Computed values

(101)-oriented α-cristobalite SiO2 with 4.9 single surface silanol groups per square nanometer, etch step (*CH2)SiF(CH3)2 + H2O(g) → *CH3 + SiF(CH3)2(OH)(g) (H2O breaking the last Si-C back bond), 1.63 nm² cell
functional: r2SCAN+rVV10
remark: not checked against measurements
energy of adsorption before reaction (negative = favourable): -0.64 eV
ΣE(isolated products) − ΣE(isolated reactants): -0.60 eV
energy of reaction for the most favourable site examined, with reactants and products at infinite separation: -0.67 eV
ΔE (separated reactants → adsorbed products): -1.28 eV
desorption energy of the gas-phase product: 0.67 eV